DFT results

r²SCAN+rVV10 gives melt-quenched amorphous GeTeSe (atomic ratio Ge:Te:Se = 33:6:61) (remark: a learned potential made the glass) a density of 4.250 g/cm³, a Young's modulus of 15.131 GPa, a mean coordination of 2.643, a mean bond length of 2.403 Å and a formation energy of -0.176 eV/atom.
r²SCAN+rVV10 gives amorphous Si43H36N21 at 2.066 g/cm³ (remark: a learned potential made the glass; this method failed its lab check; its conductivities tend to be low) a Allen-Feldman thermal conductivity (600 K) of 0.687 W/(m K).